DFT results

crystal; symmetry; theory; result
W3Ge; Pm-3n, #223; DFT-r2SCAN; calculated band gap 0.00 eV
K8AuI3Br4; R-3m; r2SCAN+rVV10; "hull distance 25 meV atom⁻¹; cohesive energy of the solid 2.98 eV atom⁻¹; theoretical density 3.30 g/cc; ΔE_f with SOC -1.618 eV atom⁻¹"
Na6CdF12; R-3, #148; DFT-r2SCAN; mean atomic volume 14.0 A^3/atom
C8H17N3O4S2; P21, #4; r2SCAN+rVV10; "average net Bader charge per C atom 0.26 e; average net Bader charge per H atom 0.09 e; average net Bader charge per O atom -1.41 e; average net Bader charge per N atom -1.48 e; average net Bader charge per S atom 3.18 e"